Calculated properties

HSE06 gives MnCuOSe (space group No. 129) a calculated Eg^dir of 1.97 eV.
r²SCAN gives TiAu4Zn (space group C2/m) a D(EF) with spin-orbit interaction of 0.35 per eV per atom.
r²SCAN gives TaAlPtO6 (space group No. 102) a V/N of 10.5 Å^3/atom.
r²SCAN+U gives CoRb2O3 (space group No. 64) a magnetization M of 0.00 μB/atom.
r²SCAN+rVV10 gives Cs2CaNb6Cl18 (space group R-3) a hull distance of 0.0 meV/atom, a cohesive energy of 4.42 eV atom⁻¹ and a crystal density of 3.80 g/cm3.
r²SCAN predicts that Rh2CoMn (space group No. 123) has an ε′(633 nm) of -4.6 and an imaginary part of the dielectric constant at a wavelength of 633 nm of 26.
r²SCAN predicts that RuNb3(PO4)6 (space group R3) has an average volume of ruthenium atoms by Bader partitioning of 11.9 Å^3, an average volume of niobium atoms by Bader partitioning of 8.8 Å^3, an average volume of phosphorus atoms by Bader partitioning of 2.8 Å^3 and an average volume of oxygen atoms by Bader partitioning of 16.2 Å^3.
r²SCAN gives SnRh3CaSi (space group No. 187) a nearest-neighbour Rh–Si distance of 2.44 Å, a nearest-neighbour Rh–Sn distance of 2.58 Å and a nearest-neighbour Ca–Sn distance of 3.33 Å.